First-principles data

When an interstitial Tl solute atom in hydrogen-containing amorphous silicon nitride (SiN:H, 20% H) (net charge 0, mean of per-cell minimum-energy sites) is calculated with DFT (r2SCAN) (remark: this method missed its lab check; the glass is a bond-switching model; the guest binds to a flaw of the glass in some cells), the separation of the thallium atom from its closest neighbor is 2.86 Å.